Computed values

monoclinic ordered Na0.5Li0.5AlO2 (#7), under biaxial strain of +2% in the (100) plane by GGA-PBE -> strain energy 1.998 meV per atom, average of the two in-plane principal stresses (tension taken as positive) 1.381 GPa
GeSi4C5 (R3m), -1.5% biaxial strain in the (0001) plane by GGA-PBE -> average volume per atom 10.5 Å^3/atom